First-principles data

trigonal Co2NI in #156 / DFT (r2SCAN) / D(E) averaged from about 0.2 eV below to about 0.2 eV above EF: 0.904 states/eV per atom / mean carrier speed at the Fermi energy: 1.692 10⁵ m/s / spin polarization near the Fermi level: -48.09 % / highest spin magnetic moment among all atomic sites: 2.292 μ_B
Cs2FeCdC6N6 in Fm-3m / SevenNet-0 (machine-learned potential) / V/N: 19.6 Å3/atom
sinoite (Si2N2O) / PET-OMat-S+D3(BJ) (machine-learned potential) / bulk modulus K: 99 GPa
Ta2MoVC4 in R-3m / PET-OMAD-S (machine-learned potential) / GH: 161.9 GPa / aggregate Young's modulus Y (VRH): 413.0 GPa / c11: 513.7 GPa / c12: 186.3 GPa / c13: 224.5 GPa / c33: 461.6 GPa
tetragonal TiMoIr3Co3 in #115 / PET-MAD-S 1.6 (machine-learned potential) / V/N: 12.9 Å3/atom
rhombohedral KBe2BO3F2 in #167, ε_[0001] = +2.4%, uniaxial / DFT-PBEsol / elastic strain energy: 0.324 meV atom⁻¹ / σ_uniaxial (tensile > 0): 0.655 GPa
tetragonal KLaWO4 in #107 / DFT-PBE / computed band gap: 0.00 eV
tetragonal Na2Hg in #140 / MACE-MPA-0 (machine-learned potential) / V/N: 30.8 Å3/atom